Calculated properties

Crystal, Symmetry, Case, Functional, Result
Nb2MoO8, Cm, -, GGA-PBEsol, enthalpy of formation -2.43 eV per atom
Zr2SSe2Te, "P3m1, no. 156", -, HSE06+D3(BJ), D(E) averaged from about 0.2 eV below to about 0.2 eV above EF 0.110 states/eV per atom
Ga2Zn2Y, "I4/mmm, no. 139", -, HSE, D(E) averaged from about 0.2 eV below to about 0.2 eV above EF 0.174 states/eV per atom
Sc2ZrN3, Immm, "-1.5% uniaxial strain along [010], other dimensions held", r²SCAN, min. optical phonon freq. at Γ (imag. as negative) 215.9 1/cm
Ga2PSb, "C2/m, no. 12", -, r²SCAN, enthalpy of formation 0.01 eV per atom
LaZnAl, Imm2, -, GGA-PBEsol, D(E) averaged from about 0.4 eV below to about 0.4 eV above EF 0.603 states/eV per atom
LuFClI, "R3m, no. 160", -, SevenNet-l3i5+D3(BJ) (machine-learned potential), enthalpy of formation -2.70 eV per atom
AgIr2Ru, "P3m1, no. 156", -, HSE, D(E) averaged from about 0.2 eV below to about 0.2 eV above EF 0.793 states/eV per atom; avg. Fermi velocity vF 4.882 10⁵ m/s; Hill shear modulus 93.15 GPa; E_Hill 249.0 GPa; C11 473.8 GPa; C12 196.7 GPa